At the hybrid DFT (HSE06) level, orthorhombic Zn₃HgSSe₂Te (#25) (remark: doubtful) shows a hole effective mass m_h* harmonically averaged over directions of 0.255 m0.
According to DFT (PBEsol), orthorhombic Y₂Sc₂InN₅ (#71) has a hole effective mass m_h* harmonically averaged over directions of 0.425 m0, a Voigt–Reuss–Hill shear modulus of 123.3 GPa, a Hill-averaged Young's modulus of 302.3 GPa, a Poisson's ratio from the Hill-averaged bulk and shear moduli of 0.226 and a longitudinal acoustic velocity (polycrystalline average) of 7.690 km s⁻¹.
At the LDA+SOC level, tetragonal Fr₂CsH₃ (#139) shows a hole effective mass m_h* harmonically averaged over directions of 0.447 m0, a Voigt–Reuss–Hill shear modulus of 8.11 GPa, a Hill-averaged Young's modulus of 19.85 GPa, a C11 of 22.27 GPa and a C12 of 12.51 GPa.
According to SOGGA11, orthorhombic Al₂BiSbO₈ (#71) has a hole effective mass m_h* harmonically averaged over directions of 1.446 m0, a Voigt–Reuss–Hill shear modulus of 107.1 GPa, a Hill-averaged Young's modulus of 265.0 GPa, a highest zone-center phonon frequency of the computed cell of 740.0 cm^-1, a ΔH_mix relative to AlBiO₄ (Cmmm) and AlSbO₄ (Cmmm) of 5.080 meV/atom and a Poisson's ratio from the Hill-averaged bulk and shear moduli of 0.237.
At the DFT (PBEsol) level, trigonal Al₆As₅N (#157) shows a hole effective mass m_h* harmonically averaged over directions of 0.300 m0, a Voigt–Reuss–Hill shear modulus of 43.15 GPa, a Hill-averaged Young's modulus of 110.6 GPa, a highest zone-center phonon frequency of the computed cell of 588.2 cm^-1, a ΔH_mix relative to AlN (P63mc) and AlAs (P63mc) of 91.32 meV/atom and a Poisson's ratio from the Hill-averaged bulk and shear moduli of 0.282.
According to rev-vdW-DF2, triclinic SrCu₂SiS₃Se (#1) has a hole effective mass m_h* harmonically averaged over directions of 1.296 m0.
According to DFT (r2SCAN), trigonal SrAg₂Te₂ (#164) has a hole effective mass m_h* harmonically averaged over directions of 0.266 m0.
According to MN15-L, In3AlSb2As2 (Pmm2) has a hole effective mass m_h* harmonically averaged over directions of 0.087 m0.
At the DFT (r2SCAN) level, Zn4SeTe3 (Pmm2) (remark: doubtful) shows a hole effective mass m_h* harmonically averaged over directions of 0.251 m0.
According to hybrid DFT (HSE06), monoclinic Cs₂HgBr₃Cl (#8) (remark: doubtful) has a hole effective mass m_h* harmonically averaged over directions of 2.869 m0.
At the DFT (r2SCAN) level, trigonal BaTiV₂O₈ (#164) (remark: doubtful) shows a hole effective mass m_h* harmonically averaged over directions of 2.160 m0.
According to DFT (r2SCAN), rhombohedral AuAlSe₂ (#166) has a hole effective mass m_h* harmonically averaged over directions of 0.507 m0.